DFT results

We ran DFT (r2SCAN) on Tb on InAlP2(001) and found that its interfacial energy σ is -3.13 J m-2.
We ran DFT (r2SCAN) on Tb on an AlSb(001) substrate and found that its interfacial energy σ is -1.78 J m-2.
We ran DFT (r2SCAN) on Cr<sub>3</sub>Si on a CdS(000-1) substrate and found that its interfacial energy σ is 1.56 J m-2.
We ran DFT (r2SCAN) on Be on Cd2SeTe(001) and found that its interfacial energy σ is 1.57 J m-2.
When PtSi on a ZnSe(110) substrate is calculated with DFT (r2SCAN), the interfacial energy σ is 1.10 J m-2.
We ran DFT (r2SCAN) on Ir<sub>2</sub>Si on a Si(110) substrate and found that its interfacial energy σ is -0.158 J m-2.
We ran DFT (r2SCAN) on Tm on an AlAs(110) substrate and found that its interfacial energy σ is -2.42 J m-2.
We ran DFT (r2SCAN) on Ti<sub>5</sub>Si<sub>3</sub> on an InAlP<sub>2</sub>(001) substrate and found that its interfacial energy σ is 0.240 J m-2.